Simulation summary

r2SCAN+rVV10 gives ZnEt2 adsorbed on GaN(0001), with three Cl for every four top Ga atoms (molecular adsorption, coverage 0.95 nm⁻²) (remark: the slab has an unscreened polarization field) a min. nonbonded d(Zn···Cl), Zn in adsorbate, Cl in surface of 3.25 Å.